{"formula": "monoclinic wolframite-type CuWO4", "sg": "P2/c, monoclinic", "case": "+2% (010) biaxial strain", "xc": "HSE", "remark": "not the ground state", "lowest q = 0 optical phonon frequency ν_opt (minus sign if imaginary) [1/cm]": 77.25}
{"formula": "B19 VPt", "sg": "Pmma, orthorhombic", "case": "+4.5% [001] uniaxial strain, lateral dimensions fixed", "xc": "HSE", "remark": "without LO-TO splitting", "highest Γ-point phonon frequency [1/cm]": 215}
{"formula": "rhombohedral BaSrAuZn", "sg": "R3m, rhombohedral", "xc": "LDA", "average DOS within approximately ±0.2 eV of the Fermi level [states/eV per atom]": 0.728, "mean magnitude of the group velocity on the Fermi surface [10⁵ m/s]": 4.277}
{"formula": "LuSc3N4", "sg": "P4/mmm", "xc": "PET-OMAD-S (machine-learned potential)", "c44 [GPa]": 155.8, "polycrystalline Poisson's ratio ν (Hill average)": 0.176, "longitudinal wave velocity of the polycrystalline aggregate [km s⁻¹]": 7.860, "shear sound speed (polycrystalline) [km s⁻¹]": 4.928, "Debye temperature from elastic wave velocities [K]": 714.9}
{"formula": "Mg6SSe2Te3", "sg": "Pm", "case": "+2.4% biaxial strain in the (100) plane", "xc": "PBE0", "computed band-gap energy [eV]": 3.49}
{"formula": "tetragonal KNaMg2P2", "sg": "P4mm, tetragonal", "xc": "GGA-PBEsol", "total (electronic + ionic) dielectric constant": 14.8}
{"formula": "Cs2SrMnI5Br", "sg": "I4mm", "xc": "r2SCAN+rVV10", "largest atomic spin magnetic moment [μB]": 4.561}
{"formula": "trigonal YTi2N3", "sg": "P-3m1, trigonal", "case": "in the YHf2N3 lattice", "xc": "r2SCAN+SOC", "average DOS within approximately ±0.2 eV of the Fermi level [states/eV per atom]": 0.398}
{"formula": "monoclinic ZrTe2Cl2", "sg": "C2/m, monoclinic", "xc": "r2SCAN+D3(BJ)", "volumetric mass density [g cm⁻³]": 4.963, "nearest-neighbor distance averaged over all atoms [Å]": 2.623, "lattice parameter along the a axis [Å]": 6.669, "cell length b [Å]": 12.85, "c [Å]": 7.233, "lattice parameter β (conventional cell) [degrees]": 115.7}
{"formula": "HfWSi", "sg": "Ima2", "xc": "AM05", "remark": "doubtful: it includes the strain energy of another functional's geometry", "heat of formation [eV per atom]": -0.49}
{"formula": "rhombohedral Mg3Zn2S5", "sg": "R-3m, rhombohedral", "xc": "HSE", "lowest q = 0 optical phonon frequency ν_opt (minus sign if imaginary) [1/cm]": 64.98}
{"formula": "orthorhombic InGaSb2", "sg": "Pmm2, orthorhombic", "xc": "TASK", "average DOS within approximately ±0.2 eV of the Fermi level [states/eV per atom]": 0.329, "mean magnitude of the group velocity on the Fermi surface [10⁵ m/s]": 11.88}